Computed values

| Compound | Case | Theory | Remark | Result |
|---|---|---|---|---|
| gas-phase reaction Li(NEtMe) → Li + NEtMe | - | ωB97M(2)//PBE0-D3(BJ) | not checked against measurements | bond dissociation enthalpy at 298 K 242.9 kJ mol⁻¹ |
| gas-phase reaction SiH3(StBu) → SiH3 + StBu | - | PBE0-D3(BJ) | not checked against measurements | bond dissociation enthalpy at 298 K 344.2 kJ mol⁻¹; ΔS(298 K, 1 bar) for the reaction 159 J/(mol K) |
| gas-phase reaction Zn(allyl)Cl → ZnCl + allyl | - | CCSD(T)//PBE0-D3(BJ) | not checked against measurements; the program warned about an electronic state | bond dissociation enthalpy at 298 K 261.4 kJ mol⁻¹ |
| gas-phase reaction MnH(CO)5 → MnH(CO)4 + CO | - | CCSD(T)//PBE0-D3(BJ) | a large T1 diagnostic | bond dissociation enthalpy at 298 K 188.3 kJ mol⁻¹ |
| gas-phase reaction Te(nPr)2 → Te(nPr) + nPr | - | r2SCAN-D4//PBE0-D3(BJ) | - | bond dissociation enthalpy at 298 K 195.7 kJ mol⁻¹ |
| gas-phase reaction In(NH2)2(NMe2) → In(NH2)2 + NMe2 | - | ωB97M-V//PBE0-D3(BJ) | not checked against measurements | bond dissociation enthalpy at 298 K 239.0 kJ mol⁻¹; Gibbs free energy change of the reaction at 298 K and 1 bar 186 kJ mol⁻¹; Gibbs free energy change of the reaction at 500 K and 1 bar 148 kJ mol⁻¹; Gibbs free energy change of the reaction at 700 K and 1 bar 111 kJ mol⁻¹ |
| gas-phase reaction GeMe3(NHiPr) → GeMe3 + NHiPr | - | PBE0-D3(BJ) | not checked against measurements | bond dissociation enthalpy at 298 K 330.4 kJ mol⁻¹; ΔS(298 K, 1 bar) for the reaction 189 J/(mol K) |
| gas-phase reaction AuMe(NCMe) → AuMe + MeCN | NCMe: acetonitrile | r2SCAN-D4//PBE0-D3(BJ) | this method missed its lab check | bond dissociation enthalpy at 298 K 113.8 kJ mol⁻¹ |
| gas-phase reaction SnH3(OMe) → SnH2(OMe) + H | - | r2SCAN-D4//PBE0-D3(BJ) | - | bond dissociation enthalpy at 298 K 294.9 kJ mol⁻¹ |
| gas-phase reaction GeH3(OtBu) → GeH2(OtBu) + H | - | PBE0-D3(BJ) | - | bond dissociation enthalpy at 298 K 330.5 kJ mol⁻¹; ΔS(298 K, 1 bar) for the reaction 119 J/(mol K) |
| gas-phase reaction VCl3(SMe) → VCl3 + SMe | - | CCSD(T)//PBE0-D3(BJ) | not checked against measurements; the program warned about an electronic state | bond dissociation enthalpy at 298 K 248.2 kJ mol⁻¹ |
| gas-phase reaction TaCl5(C2H4) → TaCl5 + C2H4 | - | PBE0-D3(BJ) | not checked against measurements | bond dissociation enthalpy at 298 K 27.0 kJ mol⁻¹; ΔS(298 K, 1 bar) for the reaction 144 J/(mol K) |
| gas-phase reaction SbH2(NH2) → SbH2 + NH2 | - | ωB97M-V//PBE0-D3(BJ) | not checked against measurements | bond dissociation enthalpy at 298 K 253.4 kJ mol⁻¹; Gibbs free energy change of the reaction at 298 K and 1 bar 210 kJ mol⁻¹; Gibbs free energy change of the reaction at 500 K and 1 bar 181 kJ mol⁻¹; Gibbs free energy change of the reaction at 700 K and 1 bar 152 kJ mol⁻¹ |
| gas-phase reaction ZnCl(OAc) → ZnCl + OAc | - | PBE0-D3(BJ) | not checked against measurements | bond dissociation enthalpy at 298 K 401.7 kJ mol⁻¹; ΔS(298 K, 1 bar) for the reaction 166 J/(mol K) |
| the gas-phase reaction Ru(PF3)4 → Ru(PF3)3 + PF3 | - | ωB97M-V//PBE0-D3(BJ) | this method missed its lab check; a ground state's spin is unsure | bond dissociation enthalpy at 298 K 174.9 kJ mol⁻¹; Gibbs free energy change of the reaction at 298 K and 1 bar 122 kJ mol⁻¹; Gibbs free energy change of the reaction at 500 K and 1 bar 84 kJ mol⁻¹; Gibbs free energy change of the reaction at 700 K and 1 bar 46 kJ mol⁻¹ |
| gas-phase reaction GaH2(NCO) → GaH2 + NCO | - | PBE0-D3(BJ) | not checked against measurements | bond dissociation enthalpy at 298 K 437.2 kJ mol⁻¹; ΔS(298 K, 1 bar) for the reaction 146 J/(mol K) |
| gas-phase reaction AlF3(NH3) → AlF3 + NH3 | - | ωB97M(2)//PBE0-D3(BJ) | this method missed its lab check | bond dissociation enthalpy at 298 K 163.8 kJ mol⁻¹ |
| the gas-phase reaction ZrCl4 → ZrCl3 + Cl | - | ωB97M-V//PBE0-D3(BJ) | not checked against measurements | bond dissociation enthalpy at 298 K 473.1 kJ mol⁻¹; Gibbs free energy change of the reaction at 298 K and 1 bar 430 kJ mol⁻¹; Gibbs free energy change of the reaction at 500 K and 1 bar 401 kJ mol⁻¹; Gibbs free energy change of the reaction at 700 K and 1 bar 372 kJ mol⁻¹ |
| gas-phase reaction MoO2(NEtMe)2 → MoO2(NEtMe) + NEtMe | - | PBE0-D3(BJ) | not checked against measurements | bond dissociation enthalpy at 298 K 316.7 kJ mol⁻¹; ΔS(298 K, 1 bar) for the reaction 202 J/(mol K) |
| gas-phase reaction La(NEt2)3 → La(NEt2)2 + NEt2 | - | r2SCAN-D4//PBE0-D3(BJ) | not checked against measurements | bond dissociation enthalpy at 298 K 311.0 kJ mol⁻¹ |
| gas-phase reaction Co(MeCp)(C4H6) → Co(MeCp) + butadiene | C4H6: butadiene | r2SCAN-D4//PBE0-D3(BJ) | not checked against measurements | bond dissociation enthalpy at 298 K 316.1 kJ mol⁻¹ |
| gas-phase reaction Mo(PF3)3 → Mo(PF3)2 + PF3 | - | PBE0-D3(BJ) | this method missed its lab check; a ground state's spin is unsure | bond dissociation enthalpy at 298 K 264.3 kJ mol⁻¹; ΔS(298 K, 1 bar) for the reaction 211 J/(mol K) |
| gas-phase reaction Zr(NMe2)4(PH3) → Zr(NMe2)4 + PH3 | - | CCSD(T)//PBE0-D3(BJ) | not checked against measurements | bond dissociation enthalpy at 298 K 17.4 kJ mol⁻¹ |
| gas-phase reaction Nb(OtBu)5 → Nb(OtBu)4 + OtBu | - | ωB97M(2)//PBE0-D3(BJ) | not checked against measurements | bond dissociation enthalpy at 298 K 366.1 kJ mol⁻¹ |